HSE06 run on Sn4Ge3Si3 (space group R3m) finished: formation enthalpy = 0.14 eV atom⁻¹
HSE06 run on zinc tantalum vanadium oxide (Zn6Ta3VO16) (space group Cm) finished: formation enthalpy = -2.15 eV atom⁻¹
optB86b-vdW run on SrRu2GeAs (space group I4mm) finished: formation enthalpy = -0.57 eV atom⁻¹
HSE06 run on hafnium zirconium tantalum silicide (HfZrTa2Si2) (space group I4mm) finished: formation enthalpy = -0.78 eV atom⁻¹
MACE-MPA-0 (machine-learned potential) run on A15 V3Au (space group Pm-3n) finished: formation enthalpy = -0.04 eV atom⁻¹
LDA run on RbY2TlS4 (space group P-6m2) (remark: doubtful: it includes the strain energy of another functional's geometry) finished: formation enthalpy = -1.79 eV atom⁻¹
r2SCAN run on lanthanum nickel arsenide (LaNi2As2) (space group P-3m1) finished: formation enthalpy = -0.81 eV atom⁻¹
HSE06 run on AgO (silver(II) oxide) (space group P42/mmc) (remark: doubtful: it includes the strain energy of another functional's geometry) finished: formation enthalpy = 0.19 eV atom⁻¹; vs experimental value: Ag2O2 (P21/c): formation enthalpy -5.8 kcal/mol (298 K)